Computed values

crystal & symmetry & system & method & remark & result \\
\hline
amorphous HfO$_2$ with a surface OH density of 6.7 nm⁻² & - & Ge atom (in Cl3Ge; bonded to 3 Cl, and to O of the surface) of reacted GeCl4 (split into Cl3Ge (on O) and Cl (on Hf)), surface coverage 0.84 nm⁻² & r2SCAN ΔSCF on r2SCAN+rVV10 geometries & not checked against measurements; one small patch, and a learned potential made the glass; a 3p hole stands in for the 3d one; other products may be lower & shift in Ge 3d5/2 core ionisation energy relative to germanium attached to 4 Cl in GeCl$_4$ gas -2.12 eV; initial-state contribution to the Ge 3d5/2 core-level shift relative to Ge bonded to 4 Cl in gas-phase GeCl$_4$ -1.20 eV; screening term in ΔE$_B$(Ge 3d5/2) relative to Ge bound to 4 Cl in GeCl$_4$(g) -0.92 eV \\
amorphous SiO2 with 4.1 OH per nm² & - & etch step (*O)SiF3 + HF(g) + iPrOH(g) → *OH + CH3(CH(CH3)(OH))(g) + SiF4(g) (HF breaking the last Si-O back bond, with iPrOH as the proton's relay; once the site has reacted with 2 HF), at the Si that starts bonded to F at 1.56, F at 1.57, F at 1.57 and O at 1.60 Å, whose 1.60 Å bond breaks, 1.45 nm² cell & HSE06-D3(BJ)//r2SCAN+rVV10 & one patch of a glass that a learned potential made; one site of one small amorphous model; the surface is metastable, as it has a lower form & theoretical HOMO–LUMO gap of the thin slab before the step, including surface states 7.52 eV; energy of the highest occupied state of the initial slab, referenced to vacuum -9.15 eV; vacuum-referenced lowest unoccupied eigenvalue of the slab prior to the step -1.63 eV; theoretical electronic gap of the thin product slab (surface states included, no gas-phase products present) 7.55 eV; E$_{HOMO}$ of the reacted slab (E$_{vac}$ = 0, any gas product removed) -9.04 eV; vacuum-referenced energy of the slab's lowest unoccupied state after reaction and desorption of any volatile product -1.48 eV \\
wurtzite AlN & P63mc & Co on Al's site, charge 0, spin 2, about Cs symmetry, nucleus: Al with 4 N at 1.88 to 1.90 Å, 3.09 Å from the atom with the most spin & PBEsol on HSE06 geometries & not a gapped ground state in this method; the isotropic part lacks core polarization & isotropic hyperfine parameter a for ²⁷Al 1.54 MHz; b(²⁷Al) = (A$_∥$ − A$_{iso}$)/2 0.78 MHz \\
Al$_3$Nb & No. 139 & Cu impurity, chemical-potential range limited by precipitation of the pure elements or by vacancies forming spontaneously, without other compounds as competing phases & optB86b-vdW on r2SCAN geometries & the same calculation in r2SCAN missed its lab check & equilibrium activation energy Q for diffusion via Al vacancies in the Nb-rich limit, measured from its lowest-energy site 3.18 eV; equilibrium activation energy for diffusion by the Al vacancy mechanism, relative to its most stable site (Al-rich limit) 3.76 eV \\
baddeleyite (ZrO$_2$) & - & osmium atom occupying a zirconium lattice site, charge -3, spin 1/2, about C1 symmetry, nucleus: Zr with 7 O at 2.06 to 2.22 Å, 3.55 Å from the atom with the most spin & r2SCAN on HSE06 geometries & hardly checked against measurements for such a metal; this charge is never the stable one; the isotropic part lacks core polarization; in a test radical the isotropic part was over 25% off the all-electron value & Zr-91 spin-dipolar hyperfine constant A$_{dip}$ (A∥ = A$_{iso}$ + 2A_dip) -0.86 MHz \\
bixbyite In$_2$O$_3$ & No. 206 & complex of a nitrogen atom occupying an oxygen lattice site and an aluminum atom occupying an indium lattice site, charge +2, spin 1/2, on the In site with 6 O at a mean 2.19 Å, about C1 symmetry, nucleus: O with 1 N at 1.37 Å and 2 In at 2.28 to 2.36 Å, 1.37 Å from the atom with the most spin & HSE06 & - & ¹⁷O Fermi contact term -21.4 MHz; electron–nuclear dipolar coupling constant T for ¹⁷O (A∥ = A$_{iso}$ + 2T) -36.9 MHz; ¹⁷O quadrupole coupling constant -11.3 MHz; EFG asymmetry parameter η 0.84; net spin within the atom's Voronoi cell 0.205 electrons; atomic s spin population ρ$_s$ (PAW sphere) 0.004 electrons \\
isolated W adatom on Rh(111) under 3% biaxial tensile strain & - & - & PBEsol & - & shortest distance to an Rh atom at the transition state of the lowest-barrier hop 2.23 Å; z$_{TS}$ − z$_{top}$(clean) for the lowest-barrier hop 1.48 Å; net atomic charge from Bader analysis at the saddle of the easiest hop 0.73 e; magnitude of the adatom's Hirshfeld magnetic moment (spin only) at the easiest hop's transition state 0.00 μ_B \\
4H-SiC(0001), with one H on each top Si atom & - & etch step (*C)3SiH + H2O2(g) → (*C)2SiH(OH) + *C(OH) (H2O2 breaking the Si-C back bond), 0.98 nm² cell & r2SCAN+rVV10 & on the hexagonally stacked one of this polytype's two terraces; other bonds change too & vibrational zero-point correction to the product energy with respect to the infinitely separated reactants 0.15 eV \\